DFT results

Within transition-state theory on optB88-vdW//r2SCAN+rVV10, the reaction [C2H5O]* + Ru(tmm)(CO)3 → [C2H5O]Ru(tmm)(CO)2* + CO (Ru(tmm)(CO)3 = tricarbonyl(trimethylenemethane)ruthenium) at a full inhibitor layer of ethanol (bound by EtOH + OH* → C2H5O* + H2O; 5.4 per nm²), less one molecule per cell, on amorphous Al2O3 with 7.2 OH per nm² (1.11 nm² cell, gas at 10 Pa) (remark: not checked against measurements; a spectator ligand has slipped on or left its metal; from a constrained structure, not a true saddle; one patch of a glass that a learned potential made; the separated products may be too high; the slab has a lower form; the true top may be higher; with estimated vibrations) is found to have a log10 of the site-normalised net rate (s⁻¹) at 150 °C, parallel reactions not considered of -17.1, a log10 of the site-normalised net rate (s⁻¹) at 250 °C, parallel reactions not considered of -14.1 and a log10 of the site-normalised net rate (s⁻¹) at 350 °C, parallel reactions not considered of -12.1.
a bilayer van der Waals heterostructure of CdBr<sub>2</sub> on InSe in the antiparallel AbbA BaC configuration (site order bottom to top, uppercase = anion, coherently strained layers) was studied in rev-vdW-DF2 (remark: not checked against measurements), where its potential step ΔV (upper minus lower vacuum) equals 56.7 mV, its in-plane rigid-layer mode frequency equals 12.2 cm^-1 and its layer-breathing mode (LBM) frequency for rigid layers equals 24.8 cm^-1.
the gas-phase dissociative electron attachment e⁻ + SiMe(NH2) → Si(NH2)⁻ + CH3 was studied in r2SCAN-D4//ωB97X-D3(BJ) (remark: not checked against measurements; a ground state's spin is unsure), where its thermochemical onset at 0 K equals 2.69 eV.
A Zn atom (bonded to 4 O at 1.97 to 2.04 Å) in amorphous indium gallium zinc oxide with an atomic ratio of In:Ga:Zn = 1:1:4 (defect-free, melt-quenched sample 2) was studied in r2SCAN with semicore states (remark: such values missed their lab check; a learned potential made the glass), where its ⁶⁷Zn quadrupolar coupling constant C_Q equals 13.3 MHz.
w-Al<sub>0.75</sub>Sc<sub>0.25</sub>N with 6.25% Hf and 2.08% compensating vacancies on the cation sublattice ((0001) film, ε<sub>xx</sub> = ε<sub>yy</sub> = -2%, single SQS cell (Al<sub>32</sub>Sc<sub>12</sub>Hf<sub>3</sub>N<sub>48</sub>)) was studied in r2SCAN+rVV10, where its mean Born effective charge of aluminum at right angles to the c axis equals 2.63 e, its mean Z*<sub>33</sub> of Al (3 ∥ c) equals 2.73 e, its mean Born effective charge of scandium at right angles to the c axis equals 3.03 e, its mean Z*<sub>33</sub> of Sc (3 ∥ c) equals 3.30 e, its mean Born effective charge of hafnium at right angles to the c axis equals 3.66 e and its mean Z*<sub>33</sub> of Hf (3 ∥ c) equals 4.51 e.
gaseous Mo(dmae) (name: (2-dimethylaminoethoxo)molybdenum) was studied in B2GP-PLYP-D3(BJ)//ωB97X-D3(BJ) (remark: the quartet is spin-contaminated, so the true gap may differ much), where its electronic energy of the quartet relative to the sextet equals 0.49 eV.
The reaction Hf(NMe2)4 → Hf(NMe2)3* + NMe2* (Hf(NMe2)4 = tetrakis(dimethylamido)hafnium) at a full inhibitor layer of acetic acid (bound by AcOH → C2H3O2* + ½ H2; 6.8 per nm²) on Co(0001) (clean surface) (lateral cell area 1.47 nm², under 10 Pa of gas) was studied in transition-state theory on optB88-vdW//r2SCAN+rVV10 (remark: not checked against measurements; a structure isn't fully relaxed; from a constrained structure, not a true saddle; the final products' energy is unknown; the inhibitors move aside, over an unknown barrier; with estimated vibrations), where its log10 of the site-normalised net rate (s⁻¹) at 150 °C, parallel reactions not considered equals -37.7, its log10 of the site-normalised net rate (s⁻¹) at 250 °C, parallel reactions not considered equals -31.6 and its log10 of the site-normalised net rate (s⁻¹) at 350 °C, parallel reactions not considered equals -27.3.
Within LAK on r2SCAN geometries, monoclinic Ga<sub>2</sub>O<sub>3</sub> (β phase, C2/m) with a substitutional Cl density of 9.5×10²⁰/cm³ (1.67% of the O lattice sites) (periodic array of neutral dopants, site beside 3 Ga (1 of them tetrahedral), at the undoped r2SCAN lattice, no spin-orbit coupling) (remark: not checked against measurements) is found to have an E<sub>V</sub>(doped) − E<sub>V</sub>(undoped) with the host cores aligned of -0.006 eV, a retained spectral weight at the valence band maximum (VBM) of 96 %, a Cl share of the VB edge of 1.2 %, a ΔE<sub>C</sub> on doping (host-core aligned) of 0.006 eV, a retained spectral weight at the conduction band minimum (CBM) of 99 % and a CBM weight on Cl of 0.8 %.
Within transition-state theory on ωB97M-V//r2SCAN+rVV10, HfCl4 adsorbed on a full inhibitor layer of acetic acid (bound by AcOH + OH* → C2H3O2* + H2O; 6.7 per nm²), less one molecule per cell, on OH-terminated amorphous HfO<sub>2</sub> (6.7 OH nm⁻²) (simulation cell cross-section 1.19 nm²) (remark: not checked against measurements; one patch of a glass that a learned potential made; with estimated vibrations) is found to have a k<sub>B</sub> T² d ln k<sub>des</sub>/dT for molecular desorption at 250 °C of 1.79 eV, a log10[k<sub>des</sub>,mol (s⁻¹)] at 150 °C of -3.1, a log10[k<sub>des</sub>,mol (s⁻¹)] at 250 °C of 0.9 and a log10[k<sub>des</sub>,mol (s⁻¹)] at 350 °C of 3.7.
Within r2SCAN meta-GGA, the fcc Cu(111) / 7 atomic planes of N-terminated WC-type TaN(0001) / fcc Cu(111) junction (bottom-to-top order, 4:3:4 commensurate interface supercell (surface cells per layer), max. strain 0.4%, layer-to-layer twist of close-packed rows 30°, then 30°, top electrode twinned with respect to the bottom one) (remark: this method missed its lab check; an idealized interface) is found to have a W<sub>ad</sub> between the TaN and the upper Cu of 2.37 J/m².
Oxygen diffusing interstitially in trigonal Ta<sub>2</sub>N (tantalum nitride) in P-31m, no. 162 ((001) in-plane diffusion, highest-lying saddle configuration, oxygen neighboured by 4 Ta) was studied in r2SCAN meta-GGA (remark: rough, from a coarse k-mesh), where its trace of the relaxation volume tensor equals 7.0 Å^3.
Within PBE0-D3(BJ)//ωB97X-D3(BJ), the gas-phase dissociative electron attachment e⁻ + MeOCH2CH2OMe → CH3OCH2CH2O + CH3⁻ (parent molecule: 1,2-dimethoxyethane) (remark: not checked against measurements) is found to have a thermochemical onset at 0 K of 3.40 eV.
Within transition-state theory on optB88-vdW//r2SCAN+rVV10, the reaction Mo(NMe2)4 → Mo(NMe2)3* + NMe2* (with one of the surface's OH2 pulled off it and onto the Mo in the product's settled form; Mo(NMe2)4 = tetrakis(dimethylamido)molybdenum) on OH-terminated amorphous Ta<sub>2</sub>O<sub>5</sub> (4.7 OH nm⁻²) (lateral cell area 1.27 nm², under 10 Pa of gas) (remark: r2SCAN+rVV10 missed its lab check on sticking probabilities; an upper limit; crowded by its periodic images; from a constrained structure, not a true saddle; one patch of a glass that a learned potential made; the product can fall back, so it assumes a further step that takes 1 s; the slab has a lower form; with estimated vibrations) is found to have a log10 of the site-normalised net rate (s⁻¹) at 150 °C, parallel reactions not considered of 2.7, a log10 of the site-normalised net rate (s⁻¹) at 250 °C, parallel reactions not considered of -0.6, a log10 of the site-normalised net rate (s⁻¹) at 350 °C, parallel reactions not considered of -2.9 and a log10 of the site-normalised net rate (s⁻¹) at 450 °C, parallel reactions not considered of -4.6.
conversion of the ring species cyclo[CH(CH<sub>2</sub>CH<sub>3</sub>)CH<sub>2</sub>CH<sub>2</sub>CH<sub>2</sub>CH<sub>2</sub>CH<sub>2</sub>]* to cyclo[C(CH<sub>2</sub>CH<sub>3</sub>)CH<sub>2</sub>CH<sub>2</sub>CH<sub>2</sub>CH<sub>2</sub>CH<sub>2</sub>]* with release of H* onto Mo(110) was studied in harmonic transition-state theory on rev-vdW-DF2 (remark: this method missed its lab check on barriers), where its log10 k<sub>f</sub>(200 °C) in s⁻¹ equals 3.4, its log10 k<sub>f</sub>(300 °C) in s⁻¹ equals 4.9, its log10 k<sub>f</sub>(400 °C) in s⁻¹ equals 6.0, its log10 of the reverse rate constant in s⁻¹ at 300 °C, per site at unit coverages equals 3.8 and its log10 of the reactive uptake coefficient per gas-surface collision at T = 300 °C equals -4.3.
The reaction O-H* + Ru(EtCp)(dmpd) → O-Ru(EtCp)* + Hdmpd (Ru(EtCp)(dmpd) = (2,4-dimethylpentadienyl)(ethylcyclopentadienyl)ruthenium) at a full inhibitor layer of acetic acid (bound by AcOH + OH* → C2H3O2* + H2O; 3.4 per nm²), less one molecule per cell, on OH-terminated amorphous SiO<sub>2</sub> (4.1 OH nm⁻²) (simulation cell cross-section 1.45 nm²) was studied in r2SCAN+rVV10 (remark: not checked against measurements; one patch of a glass that a learned potential made; the slab has a lower form), where its ΔE<sub>TS</sub> (vs. separated reactants) equals 0.66 eV, its transition-state energy relative to the adsorbed state equals 1.43 eV, its inhibitor-induced shift in transition-state energy (inhibited minus uninhibited surface, each at its best site) equals 1.22 eV, its ΔE, separated reactants → adsorbed products equals -0.38 eV and its reaction energy from the separated reactants to the separated products equals 1.13 eV.
anatase TiO<sub>2</sub> co-doped with 1 Y and 1 P on Ti sites per 8 formula units (lowest-energy config. found, stress = 0, SG Cm) was studied in r2SCAN+rVV10 (remark: not checked against measurements; the anatase cell is partly reconstructed), where its normalised weight w_O at the valence band edge equals 0.95 and its titanium character of the conduction-band-edge states equals 0.97.